Calculated properties

We ran r²SCAN+rVV10 on rescaled r²SCAN geometries on B migration by the interstitial mechanism in TiSi (Pnma) (remark: not checked against measurements) and found that its classical migration barrier in the [010] direction (no zero-point correction) is 1.75 eV and its Em along [010] (incl. r2SCAN ZPE) is 1.74 eV.